When a (101̄0)-oriented surface of hexagonal YAgSn (P6₃mc) (16.2 Å thick layer) is calculated with PBEsol, the electron work function is 4.59 eV.
We ran SOGGA on a (111)-oriented surface of cubic Ni₂As (Fm3̄m) (15.6 Å thick layer) and found that its electron work function is 4.72 eV.
When a (100)-oriented surface of orthorhombic Ti₇Rh (Immm) (4.6 Å thick layer) is calculated with vdW-DF2, the electron work function is 3.13 eV.
When a (110)-oriented surface of tetragonal La₃Ag₂Zn (P4/mmm) (5.3 Å thick layer) is calculated with HSE06, the electron work function is 2.68 eV.
When a (110)-oriented surface of tetragonal Y₅Te (P4/mmm) (8.0 Å thick layer) is calculated with r²SCAN, the electron work function is 3.02 eV.
We ran HSE06 on a (112̄0)-oriented surface of rhombohedral Sc₄C₂F (R3̄m) (4.9 Å thick layer) and found that its electron work function is 3.01 eV.
We ran PBEsol on a (112̄0)-oriented surface of rhombohedral RuRh₂Pd (R3̄m) (9.4 Å thick layer) and found that its electron work function is 4.74 eV.
We ran PBEsol on the (10-10) surface of TaAu5 (P-62m) (4.3 Å film) and found that its electron work function is 5.30 eV.
When a (010)-oriented surface of orthorhombic LaNiAu₂ (Cmcm) (14.6 Å thick layer) is calculated with vdW-DF3-opt2, the electron work function is 3.06 eV.
We ran HSE06 on a (100)-oriented surface of tetragonal Pd₂Au₂Bi (P4/mbm) (14.5 Å thick layer) and found that its electron work function is 4.80 eV.
When a (111)-oriented surface of cubic RhIn₂ (Fm3̄m) (10.9 Å thick layer) is calculated with r²SCAN, the electron work function is 4.11 eV.
We ran HSE06 on the (101) surface of Ta2Ru3Al (P4/mmm) (5.9 Å film) and found that its electron work function is 3.82 eV.
We ran HSE12s on a (100)-oriented surface of monoclinic CaY₃Zr₂N₆ (C2/m) (21.3 Å thick layer) and found that its electron work function is 2.29 eV.
We ran r2SCAN+SOC on the (010) surface of CaRh2B2 (Fddd) (6.9 Å film) and found that its electron work function is 4.15 eV.
We ran PBEsol on a thin (112̄0)-oriented layer of LaScP₂ (approximately 12 Å thick, indexed in the ordered unit cell, with Y on the outermost La sites) and found that its electron work function is 3.98 eV.
We ran LDA on a (110)-oriented surface of tetragonal Hf₂RuRh (P4/mmm) (9.1 Å thick layer) and found that its electron work function is 4.45 eV.
We ran r²SCAN on a free-standing 2D crystal of tetragonal HfTe (P4/nmm) (1L) and found that its electron work function is 3.37 eV.
When a (112̄0)-oriented surface of hexagonal Co₂PdNi (P6̄m2) (7.7 Å thick layer) is calculated with HSE06, the electron work function is 4.37 eV.
We ran r²SCAN on a (101̄0)-oriented surface of hexagonal YPt₂Ga (P6₃/mmc) (11.3 Å thick layer) and found that its electron work function is 3.67 eV.
We ran HSE06 on a (010)-oriented surface of orthorhombic Co₂PtNi₃ (Amm2) (7.7 Å thick layer) (remark: doubtful: the run may have ended in a false, metastable or unconverged electronic or spin state) and found that its electron work function is 4.35 eV.
When a free-standing 2D crystal of monoclinic MgMoF₆ (C2/m) (thickness of 2 layers) is calculated with LDA, the electron work function is 6.12 eV.
When the (110) surface of Ti8C3N2 (C2/m) (10.2 Å film) is calculated with GAM, the electron work function is 3.26 eV.
We ran LDA on a (101̄1)-oriented surface of rhombohedral Ag₂Cu₂In (R3̄m) (7.5 Å thick layer) and found that its electron work function is 4.24 eV.
We ran BEEF-vdW on the (101) surface of V3Mo2Rh (P4/mmm) (11.5 Å film) and found that its electron work function is 3.85 eV.
We ran LDA on a (001)-oriented surface of monoclinic InSn₃Bi (P2₁/m) (8.7 Å thick layer) and found that its electron work function is 4.49 eV.
We ran HSEsol on a thin (110)-oriented layer of PdNi₄ (film thickness ~8 Å, {210}-oriented with respect to the parent cubic axes, Fe in place of the outermost Ni) and found that its electron work function is 3.64 eV.
We ran BEEF-vdW on a (010)-oriented surface of orthorhombic NbW₃Mo₈ (Cmmm) (14.1 Å thick layer) and found that its electron work function is 4.28 eV.
We ran r2SCAN+SOC on the (001) surface of Ba2SnBi2 (Immm) (10.2 Å film) and found that its electron work function is 1.45 eV.
When a (111)-oriented surface of cubic La₆In₂N (Fm3̄m) (17.5 Å thick layer) is calculated with HISS, the electron work function is 3.08 eV.
When a thin (001)-oriented layer of Co₂Ni (parent-cubic {100} orientation, with a thickness of about 10 Å) is calculated with PBEsol, the electron work function is 4.81 eV.
We ran HSE06 on the (11-20) surface of TaNb2C2 (R-3m) (4.7 Å film) and found that its electron work function is 3.47 eV.
We ran PBEsol on a thin (110)-oriented layer of FeSi₂ (~8 Å thick, outermost Fe replaced by Co) and found that its electron work function is 4.89 eV.